First-principles data

rutile TiO2 [P42/mnm]
functional: r2SCAN
energy of formation: -3.31 eV per atom
lab value: formation enthalpy -942 kJ/mol (rutile, 298 K)

Y5Si2 [C2/c]
functional: r2SCAN
volume: 27.3 Å³ per atom

C18H16N4S2 [P21/c]
functional: HSE06+D3
energy of formation: 0.10 eV per atom

Heusler ScAu2In, (331)-oriented surface
functional: r2SCAN
surface energy: 1.09 J/m²